1. ordered Ga₀.₅Al₀.₅P [P3m1], V_P⁰ defect (site 6 of 6), cell size N_atoms = 36: PW91 (remark: doubtful) net spin moment of the cell 0.250 μB, largest spin moment on one atom 0.024 μB
2. Al2 Ga1 In1 O6 [Cm], Hᵢ⁰ defect, 30-atom cell, μ_i = μ_i(pure element): PBE formation energy 1.4 eV
3. B2 C1 Se1 [R3m], P_Se defect, substitution level 1/7: RPBE computed widest gap near the Fermi level 0.359 eV, computed gap between filled and empty levels 0.000 eV
4. Al5 Ga1 Ti6 [C2/m]: PW91 (remark: doubtful: it includes the strain energy of another functional's geometry) formation energy -0.4 eV/atom
5. Co [Fm3̄m], Fe_Co defect, substitution level 1/27: r2SCAN density of states within about 0.4 eV of the Fermi level 0.722 states/eV per atom, spin polarisation near the Fermi level -63.08 %, net spin moment of the cell 51.07 μB, largest spin moment on one atom 2.939 μB
6. Sc3InN4 [P4/mmm]: PET-OMat-S (machine-learned potential) volume 12 Å³/atom
7. ordered Ta₀.₇₅Nb₀.₂₅N [Cmm2]: PBE formation energy -1.1 eV/atom
8. (001)-oriented rock-salt InN surface, 13.9 Å thick: MS2 (remark: doubtful) work function 4.3 eV
9. ordered Si₀.₅Ge₂.₅N₄ [Pm], V_N⁰ defect (site 4 of 8), cell size N_atoms = 28: PBEsol (remark: doubtful: the moment doesn't fit the electron count, so bands are partly filled on this k-mesh) net spin moment of the cell 0.555 μB, largest spin moment on one atom 0.032 μB
10. C1 In1 N1 Zr1, thin (110)-oriented layer, film thickness ~9 Å, plane indexed on the ordered lattice, Ga replacing the outermost In atoms: PBE mean distance to the nearest neighbour 2.164 Å, height between the outermost atoms 7.026 Å, distance from a replaced site to the nearest atom of the rest of the film 2.137 Å
11. (100)-oriented Mg1 O1 surface [P4₂/mnm], 8.3 Å thick: PBE computed band gap 3.1 eV [expt.: bulk Mg1 O1 (Fm-3m): band gap = 7.83 eV]
12. (101̄0)-oriented epsilon-TaN surface [P6̄2m], 7.5 Å thick: PBE work function 4.4 eV [expt.: TaN (phase not stated): work function = 4.3 eV (film, approximate, gate metal)]
13. ZrTiN2 [P-6m2], (11-20) surface, 6.2 Å film: PBEsol density of states within about 0.2 eV of the Fermi level 0.574 states/eV per atom
14. WTiO4 [Pmn21]: PBEsol volume 11 Å³/atom
15. (010)-oriented O7 Sc2 Si1 Ti1 surface [Cm], 8.7 Å thick: PBEsol mean distance to the nearest neighbour 1.773 Å, distance between the film's outermost nuclei 7.675 Å, shortest distance between two atoms 1.625 Å
16. ordered LaCl₁.₅I₁.₅ [Amm2], Laᵢ⁰ defect, cell size N_atoms = 24: LDA largest shift of a host atom 0.733 Å
17. ordered Ta₀.₅Nb₀.₅S₂ [Cm]: PBE density of states within about 0.2 eV of the Fermi level 0.745 states/eV per atom
18. cubic ScN, V_Sc⁰ defect, N-rich limit, 32-atom supercell: LDA (remark: doubtful: it includes the strain energy of another functional's geometry) formation energy 5.3 eV
19. ordered Zn₀.₂₅Cd₀.₇₅Se [P4̄3m]: PBE density 5.300 g/cm³, mean distance to the nearest neighbour 2.572 Å, lattice constant a 6.083 Å, mean distance from Cd to its 4 nearest neighbours 2.679 Å, mean distance from Zn to its 4 nearest neighbours 2.507 Å
20. (112̄0)-oriented Ir1 Ru1 surface [R3̄m], 4.0 Å thick: LDA computed band gap 0.0 eV
21. (010)-oriented Hf1 Ru4 Si4 Sr1 surface [C2/m], 8.3 Å thick: PBEsol density of states within about 0.2 eV of the Fermi level 0.730 states/eV per atom
22. Al1 In1 O6 Zn3 [R3m], V_O⁰ defect (site 6 of 6), 33-atom cell, μ_i = μ_i(pure element): LDA (remark: doubtful: it includes the strain energy of another functional's geometry) formation energy 4.9 eV
23. Ga2 Ge1 O7 Si1 [Cm]: PBEsol shortest distance between two atoms 1.592 Å
24. SnSi2O6 [C222]: PBEsol computed band gap 3.3 eV
25. (111)-oriented fcc Ag surface, 12.0 Å thick: PBE surface energy 0.8 J/m2 [expt.: Ag (Fm-3m): mean surface energy = 1.14 J/m² (crystal-vapor)]
26. Ga3Al5As4Sb4 [P3m1]: PBEsol formation energy -0.2 eV/atom
27. LiScTe4 [P21/c], Sb substituting for Te (next to 1 Li, 2 Sc and 1 Te), 1 in 16: PBE (remark: doubtful: the moment doesn't fit the electron count, so bands are partly filled on this k-mesh) computed gap between filled and empty levels 0.000 eV
28. ordered In₀.₅Ga₀.₅Bi [R3̄m]: PW91 (remark: doubtful: it includes the strain energy of another functional's geometry) formation energy 0.1 eV/atom
29. ordered Si₀.₅Ge₀.₅O₂ [C222₁]: PET-OMAD-S (machine-learned potential) volume 15 Å³/atom
30. (100)-oriented ordered AlAs₀.₄Sb₀.₆ surface [I4̄m2], 8.5 Å thick: HSE06 ionization potential 5.3 eV
31. Ge4 S1 Sn1 Te4 [Cm], Sb_Te defect (site 4 of 4), substitution level 1/12: PBE computed widest gap near the Fermi level 0.486 eV, computed gap between filled and empty levels 0.000 eV
32. CuPt-type In₀.₅Al₀.₅P, Si_Al defect, substitution level 1/7: PBEsol lattice constant a 3.996 Å, lattice constant c 19.65 Å, mean distance from the doped site to its 4 nearest neighbours 2.315 Å, change in volume per atom -0.719 %